r2SCAN+rVV10 with HSE06 band edges predicts that tetragonal CaMoO$_4$(001) on top of orthorhombic GeAsSe(001) has a VBO (CaMoO$_4$ relative to GeAsSe) of -2.25 eV and a CBO (CaMoO$_4$ relative to GeAsSe) of 0.295 eV.

r2SCAN+rVV10 with HSE06 band edges gives α-Cr$_2$O$_3$(0001) on top of SiO$_2$(101) (P4$_1$2$_1$2) a VBO (Cr$_2$O$_3$ relative to SiO$_2$) of 2.06 eV and a CBO (Cr$_2$O$_3$ relative to SiO$_2$) of -0.953 eV.

r2SCAN+rVV10 with HSE06 band edges predicts that trigonal SnS$_2$(0001) on top of orthorhombic Zn$_2$SnO$_4$(101) [spinel (111)] has a VBO (SnS$_2$ relative to Zn$_2$SnO$_4$) of -1.04 eV and a CBO (SnS$_2$ relative to Zn$_2$SnO$_4$) of -1.58 eV.

r2SCAN+rVV10 with HSE06 band edges predicts that cubic ZnS(110) on top of SiC(110) (F-43m) has a VBO (ZnS relative to SiC) of -0.490 eV and a CBO (ZnS relative to SiC) of 0.690 eV.

r2SCAN+rVV10 with HSE06 band edges gives orthorhombic SrSnO$_3$(001) on top of orthorhombic MgB$_7$(010) a VBO (SrSnO$_3$ relative to MgB$_7$) of -2.83 eV and a CBO (SrSnO$_3$ relative to MgB$_7$) of -1.41 eV.

r2SCAN+rVV10 with HSE06 band edges gives C2/m Al2O3(100) on P4mm BaTiO3(110), fit 2 a VBO (Al$_2$O$_3$ relative to BaTiO$_3$) of 0.503 eV and a CBO (Al$_2$O$_3$ relative to BaTiO$_3$) of 3.86 eV.

r2SCAN+rVV10 with HSE06 band edges gives rhombohedral CdCl$_2$(0001) on top of orthorhombic SiS$_2$(110) a VBO (CdCl$_2$ relative to SiS$_2$) of -1.90 eV and a CBO (CdCl$_2$ relative to SiS$_2$) of -0.912 eV.

r2SCAN+rVV10 with HSE06 band edges predicts that rhombohedral CdCl$_2$(0001) on top of hexagonal InGaO$_3$(0001) has a VBO (CdCl$_2$ relative to InGaO$_3$) of -0.916 eV and a CBO (CdCl$_2$ relative to InGaO$_3$) of 0.649 eV.

r2SCAN+rVV10 with HSE06 band edges predicts that cubic GaSb(110) on top of rock-salt MgO(100) has a VBO (GaSb relative to MgO) of 1.84 eV and a CBO (GaSb relative to MgO) of -4.23 eV.

r2SCAN+rVV10 with HSE06 band edges predicts that BaSnF6(01-12)/InP(110) has a VBO (BaSnF$_6$ relative to InP) of -5.57 eV and a CBO (BaSnF$_6$ relative to InP) of 0.802 eV.

r2SCAN+rVV10 with HSE06 band edges predicts that cubic SrS(100) on top of tetragonal GeO$_2$(100) has a VBO (SrS relative to GeO$_2$) of 1.34 eV and a CBO (SrS relative to GeO$_2$) of 1.01 eV.

r2SCAN+rVV10 with HSE06 band edges predicts that antifluorite Na$_2$O(111) on top of rhombohedral MgCN$_2$(01-12) has a VBO (Na$_2$O relative to MgCN$_2$) of 0.346 eV and a CBO (Na$_2$O relative to MgCN$_2$) of -1.09 eV.

r2SCAN+rVV10 with HSE06 band edges predicts that Fm-3m BaF2(111) on F-43m SiGe(110) has a VBO (BaF$_2$ relative to SiGe) of -5.39 eV and a CBO (BaF$_2$ relative to SiGe) of 2.44 eV.

r2SCAN+rVV10 with HSE06 band edges gives C2/c SrGa4O7(100) on I41/amd ScPO4(110) a VBO (SrGa$_4$O$_7$ relative to ScPO$_4$) of 0.695 eV and a CBO (SrGa$_4$O$_7$ relative to ScPO$_4$) of -1.64 eV.

r2SCAN+rVV10 with HSE06 band edges predicts that rock-salt NaI(100) on top of trigonal CaCd$_2$Sb$_2$(10-11) has a VBO (NaI relative to CaCd$_2$Sb$_2$) of -2.87 eV and a CBO (NaI relative to CaCd$_2$Sb$_2$) of 1.02 eV.

r2SCAN+rVV10 with HSE06 band edges predicts that Ruddlesden-Popper Ca$_3$Ti$_2$O$_7$(110) on top of trigonal SiO$_2$(10-10) has a VBO (Ca$_3$Ti$_2$O$_7$ relative to SiO$_2$) of 1.07 eV and a CBO (Ca$_3$Ti$_2$O$_7$ relative to SiO$_2$) of -2.76 eV.